Simulation summary

When MnPaRu2 (R-3m) is calculated with r²SCAN, the atomic volume is 18 Å³ per atom. When HfLu2MgO8Rb4 (Pmma) is calculated with r2SCAN+rVV10, the atomic volume is 15 Å³ per atom. We ran r2SCAN+rVV10 on As2BeSi (Pca21) and found that its atomic volume is 19 Å³ per atom. When BiI30IrSb4Sc4 (P1) is calculated with r2SCAN+D3, the atomic volume is 40 Å³ per atom.